monoclinic Bi2Sb2S3Te3 (C2/m, monoclinic), ultrathin sheet, 2 layers
functional: optB88-vdW
effective mass of electrons: 0.12 m_e

orthorhombic magnesium metasilicate (Ibam, orthorhombic)
functional: PBE0
computed bandgap: 6.9 eV
measured: MgSiO3 (enstatite, Pbca): band gap = 8.8 eV (300 K, normal-incidence specular reflectance)

hexagonal GaPb3 (P63/mmc, hexagonal)
functional: PBE
average DOS within approximately ±0.4 eV of the Fermi level: 0.560 states/eV per atom

(11-20) hexagonal Sc2V surface (P-6m2, hexagonal), 7.0 Å film
functional: PBE
remark: doubtful: it includes the strain energy of another functional's geometry
surface formation energy: 1.6 J/m^2

(11-20) rhombohedral MgZn4SSe4 surface (R3m, rhombohedral), 4.0 Å film
functional: PBEsol
electron affinity (EA): 3.4 eV

CdCl2-type cobalt chloride
functional: MS2
net spin moment: 1.0 μ_B/atom

tetragonal Li2ZnCdAs2 (P-4m2, tetragonal)
functional: HSE06
remark: doubtful: it includes the strain energy of another functional's geometry
mixing energy relative to LiCdAs and LiZnAs in the F-43m structure: 6.855 meV per atom

orthorhombic Fe3Co (Cmmm, orthorhombic)
functional: PBEsol
Fermi-surface average of v_F: 3.173 10⁵ m/s
spin polarization near the Fermi level: -6.33 %
max. atomic spin moment m_s: 2.405 μ_B

monoclinic ordered MoSe1.4Te0.6 (Cm, monoclinic)
functional: PET-OMAD-S+D3(BJ) (machine-learned potential)
formation energy: -0.5 eV/atom

CaMgHf2P4 (P4/mmm), neutral Ca-on-Mg antisite, 64-atom cell
functional: r2SCAN
remark: doubtful
average DOS within approximately ±0.4 eV of the Fermi level: 0.233 states/eV per atom

(1 0 0) tetragonal zirconia surface, 5.4 Å film
functional: PBE
electron affinity (EA): 2.3 eV
measured: ZrO2 (phase not stated): electron affinity = 2.07 eV

tetragonal CuSnO2 (P4mm, tetragonal), ultrathin sheet, 1 layer
functional: LDA
remark: doubtful
cleaving energy: 0.3 J/m^2